Calculated properties

Br6 Fe1 Na1 Rb2 in #71 (ferromagnetic alignment) was studied in DFT-HSE06, where its calculated E_g equals 2.32 eV.
Ca1 K2 Mn1 O8 V2 in #164 was studied in DFT-PBEsol, where its calculated E_g equals 1.41 eV.